DFT results

When tin silicide (Sn3Si7) [I-4m2] (-1.5% biaxial strain in the (001) plane, other dimensions held) is calculated with GFN1-xTB (tight binding) (remark: without LO-TO splitting), the ω_max(Γ) is 465 cm⁻¹.